[r2SCAN0] CuO₄₈Si₂₃ (P1): enthalpy of formation = -2.92 eV/atom
[r2SCANh] Bi₇In₉O₂₄ (P1), without spin polarization: enthalpy of formation = -1.53 eV/atom
[DFT-r2SCAN] FeK₂NaO₃ (Cmme): enthalpy of formation = -1.67 eV/atom
[r2SCAN+rVV10] AgBi₁₁In₂₀Se₄₈ (P1): enthalpy of formation = -0.49 eV/atom